Computed values

With r2SCAN, we obtain for orthorhombic Pd-Au-In-Bi compound Pd₁₀Au₂InBi₃ (space group Pmmm, no. 47) a mean separation ⟨d⟩ between bismuth and its 12 closest neighbors of 2.927 angstrom.